Computed values

Task: estimate the G0W0 with spin-orbit coupling result for orthorhombic CaMgGe (Pnma, no. 62).
Answer: computed band-gap energy 0.49 eV

Task: estimate the r²SCANh result for monoclinic Ga3Nb12AsO36 (Cm, no. 8).
Answer: computed band-gap energy 3.43 eV

Task: estimate the HSE06 result for Sr2MgTeO6 (I4/m).
Answer: computed band-gap energy 4.64 eV

Task: estimate the HSE06 result for monoclinic Ca7CuV8O16 (C2, no. 5).
Answer: computed band-gap energy 1.62 eV